compound & functional & remark & decadic logarithm of the rate per molecule (s⁻¹) at T = 200 °C with 100 Pa of the co-reactant & decadic logarithm of the rate per molecule (s⁻¹) at T = 300 °C with 100 Pa of the co-reactant & decadic logarithm of the rate per molecule (s⁻¹) at T = 400 °C with 100 Pa of the co-reactant \\
\hline
gas-phase reaction HfI4 + HF → HfFI3 + HI & transition-state theory on PBE0-D3(BJ) & not checked against measurements; the barrier from the reactants' complex may be much higher & 2.8 & 2.9 & 3.0 \\